Calculated properties

Formula & Symmetry & System & Theory & Remark & Result \\
\hline
Ni_Al substitutional defect at the Al3Sc(111)/Ti(0001) coincidence-lattice interface & - & replacing one Al atom 3.6 Å from the interface, one solute per 0.87 nm², 1:4 commensurate surface cells, twist angle 0°, in-plane strains of -1.6% and -1.6% in Ti & DFT-r2SCAN & not checked against measurements; an idealized interface, with no sites tried inside the Ti & segregation energy from a substitutional site in bulk Al3Sc (negative if bound) 0.30 eV \\
gaseous AsH2(NHtBu) & - & name: (tert-butylamino)arsine & binary-encounter-Bethe (BEB) theory on G0W0 levels//ωB97X-D3(BJ) & not checked against measurements & total electron-impact ionization cross section at 70 eV 19.2 Å²; total electron-impact ionization cross section at 100 eV 18.4 Å²; total electron-impact ionization cross section at 200 eV 14.3 Å²; total electron-impact ionization cross section at 500 eV 8.22 Å²; total electron-impact ionization cross section at 1000 eV 4.94 Å² \\
interstitial N at the coincidence interface of B20 CoSi(001) with O-terminated α-quartz SiO2(0001) & - & interfacial solute density of one atom per 1.54 nm², 8:7 surface cells in coincidence at 0°, SiO2 side strained by 2.9% and 1.8% & DFT-r2SCAN & this method missed its lab check; an idealized interface, with no sites tried inside the SiO2; the partner has distorted; r2SCAN probably overstates its magnetism; the host has moments that may be an artifact; the interface was relaxed in a higher electronic state; the fracture surfaces are metastable; the conductor would break within itself first; the bare oxygen-rich face may have a lower form & Rice-Wang change in the work of separation per solute atom (negative if embrittling) (solute on the CoSi fracture surface) -0.35 eV; change in the work of separation per area (solute on the CoSi fracture surface) -0.04 J/m² \\
wurtzite zinc oxide & - & silver replacing zinc adjacent to nitrogen replacing oxygen, charge +1, spin 1/2, about Cs symmetry, nucleus: Ag with 1 N at 2.12 Å, 2 O at 2.32 to 2.33 Å and 1 Zn at 2.71 Å, part of the defect, 2.12 Å from the atom with the most spin & PBEsol on HSE06 geometries & transition-metal guests' couplings missed their lab check; this charge is never the stable one; the ground state is unsure; the orbital term is left out, and may be large & axial ¹⁰⁷Ag hyperfine coupling b (A∥ = a + 2b) 5.24 MHz \\
a-In-Zn-O (cation ratio In:Zn = 1:1) & - & H atom (neighbours Zn at 1.54 Å (which has 3 O), In at 1.92 Å (4 O); nearest O at 2.29 and 2.55 Å) at an O vacancy with one H 3.6 Å away (charge -1; as H on metal; the missing O was bonded to 1 In and 3 Zn; the metals nearest to the vacant site are In at 2.0 Å, Zn at 2.1 Å, In at 2.4 Å, In at 2.6 Å and Zn at 3.1 Å) & DFT-r2SCAN & such values missed their lab check, which had only other elements; a learned potential made the glass; it may ionize in a larger cell; metals trap two of the electrons, and in HSE06 such forms are almost never as stable as charge +1 & quadrupole coupling C_Q of ²H 0.071 MHz; field-gradient asymmetry η 0.47 \\
amorphous multicomponent oxide with In, Ga and Zn cations in a mole ratio of 1:4:1 & - & Ga atom (bonded to 4 O; 3.12 Å from the defect) at interstitial H (charge +1; as a hydroxyl; nearest metals Ga at 2.4 Å, Zn at 2.5 Å, Ga at 3.1 Å, Ga at 3.2 Å and Ga at 3.3 Å) & LAK on r2SCAN geometries & such values missed their lab check; a learned potential made the glass; includes a lasting rearrangement of the glass & quadrupole coupling C_Q of ⁷¹Ga -18.2 MHz \\
rutile tin dioxide & - & fluorine replacing oxygen adjacent to indium replacing tin, charge +1, spin 1/2, about Cs symmetry, nucleus: O with 2 Sn at 2.17 to 2.18 Å and 1 In at 2.29 Å, with the most spin & DFT-HSE06 & - & principal ¹⁷O hyperfine value (smallest in size) 78.5 MHz; principal ¹⁷O hyperfine value (middle in size) 79.7 MHz; principal ¹⁷O hyperfine value (largest in size) -315 MHz; core-polarization part of the isotropic ¹⁷O hyperfine coupling 113 MHz \\
Ti2AlN & P63/mmc & Mg on Al's site & DFT-r2SCAN & - & magnetic moment of Mg 0 μB; relaxation volume 4.9 Å³; shortest Mg-Ti distance 2.86 Å; shortest Mg-Al distance 2.98 Å \\
Ru(0001), with a quarter layer of O in hcp hollows (2×2) & - & band of the Ru-O stretch of O bonded to Mo and Ru (one mode per cell) at the reacting site after the step MoO2Cl2 → MoO2Cl* + Cl*, 1.0 nm² cell & rev-vdW-DF2 & the product may have lower forms & mean length of the stretching bonds 2.133 Å \\
2×1-reconstructed (100) face of germanium with each row consisting of identically oriented SH–Ge–Ge–H dimers & - & band of the S-H stretch of weakly hydrogen-bonded SH bonded to Ge (one mode per cell) at the reacting site after the step S-H* + MoO2Cl2 → S-MoO2Cl* + HCl, 1.3 nm² per periodic cell & r2SCAN+rVV10 & not checked against measurements; the product may have lower forms & infrared intensity (per cell, field normal to the surface) 0.1 km/mol \\
the gas-phase ligand exchange HfF4 + In(CH3)3 → Hf(CH3)F3 + In(CH3)2F & - & - & ωB97X-D3(BJ) & - & Hf-F distance (reacting bond in the first reactant) 1.90 Å; Hf-F Mayer bond order (reacting bond in the first reactant) 0.98; Hirshfeld charge on the Hf in the first reactant 1.07 e; In-C distance (reacting bond in the second reactant) 2.15 Å; In-C Mayer bond order (reacting bond in the second reactant) 1.03; Hirshfeld charge on the In in the second reactant 0.60 e \\
interstitial H near the interface of amorphous SiO2 on β-Ga2O3(010) & - & 1.6 Å into the amorphous SiO2 from interface 2, bonded to 1 O at charge +1, bonded to 1 Ga at charge -1 & HISS & one site in one model; shallow levels aren't counted; its depth differs with its charge & stable charge with the Fermi level at the VBM of β-Ga2O3 1 e; stable charge with the Fermi level at the CBM of β-Ga2O3 -1 e \\